{"compound": "Y5Rh2Te", "space_group": "I4/mcm", "method": "r2SCAN", "bulk modulus [GPa]": 64}
{"compound": "CrDyTeO6", "space_group": "P-31c", "method": "r2SCAN+U", "bulk modulus [GPa]": 166}
{"compound": "CeMoBO6", "space_group": "P21/c", "method": "r2SCAN+U", "site moments (Ce) [μB]": 0.95}
{"compound": "Y4IrTe2S", "space_group": "P2/m", "method": "r2SCAN+rVV10", "nearest neighbours (Y–Ir) [Å]": 2.75, "nearest neighbours (Y–S) [Å]": 2.83, "nearest neighbours (Y–Te) [Å]": 3.10}
{"compound": "ZnK2Te2", "space_group": "Ibam", "method": "r2SCAN+rVV10", "elastic constant (C44) [GPa]": 4.5, "elastic constant (C55) [GPa]": 9.9, "elastic constant (C66) [GPa]": 7.1}
{"compound": "zirconium tetrafluoride", "space_group": "P21/c", "method": "r2SCAN", "r2SCAN gap without the coupling [eV]": 6.31}
{"compound": "Ag2PtBa6", "space_group": "P21/c", "method": "r2SCAN", "energy of formation [eV per atom]": -0.4}
{"compound": "Fr2KPdF6", "space_group": "I4/mmm", "method": "HSE06", "calculated least direct gap [eV]": 2.93}
{"compound": "Sn3P2Se6", "space_group": "P-3", "method": "r2SCAN+rVV10", "nearest neighbours (P–Se) [Å]": 2.28, "nearest neighbours (Sn–Se) [Å]": 2.96, "nearest neighbours (Sn–P) [Å]": 2.97}
{"compound": "Zn2Ag3Mg", "space_group": "P4/mmm", "method": "r2SCAN", "shear modulus [GPa]": 31.0, "Young's modulus [GPa]": 83.6, "Poisson ratio": 0.35, "density [g/cm³]": 8.12, "hydrostatic bulk modulus [GPa]": 91.0, "universal anisotropy index": 4.6}
{"compound": "RbSrCrF6", "space_group": "Imma", "method": "r2SCAN+U", "mean spins with what they induce (Cr) [μB]": 3}
{"compound": "Ru5Ti3P4", "space_group": "Pm", "method": "r2SCAN", "electrons per atom (filled shells, Ti 3d)": 2.9, "band centre from the Fermi level (filled shells, Ti 3d) [eV]": -2.36, "electrons per atom (filled shells, Ru 4d)": 7.3, "band centre from the Fermi level (filled shells, Ru 4d) [eV]": -3.08, "electrons per atom (filled shells, P 3p)": 3.5, "band centre from the Fermi level (filled shells, P 3p) [eV]": -5.43}
{"compound": "AgBaTeCl", "space_group": "P4/nmm", "method": "r2SCAN+rVV10", "mean Bader basin volume (Ag) [Å³]": 22.3, "mean Bader basin volume (Ba) [Å³]": 26.2, "mean Bader basin volume (Te) [Å³]": 38.1, "mean Bader basin volume (Cl) [Å³]": 27.7}
{"compound": "In3Pt4Ba2Sb", "space_group": "P-4m2", "method": "r2SCAN", "density [g/cm³]": 10.3}
{"compound": "Mo2MnS4", "space_group": "C2/m", "method": "r2SCAN", "largest spin moment within a sphere [μB]": 4.15}
{"compound": "In3Au6Ca2", "space_group": "Cmmm", "method": "r2SCAN", "states at the Fermi level per eV per atom of its element (Ca 3d)": 0.31, "states at the Fermi level per eV per atom of its element (Au 5d)": 0.072, "states at the Fermi level per eV per atom of its element (In 5s)": 0.12, "states at the Fermi level per eV per atom of its element (In 5p)": 0.53}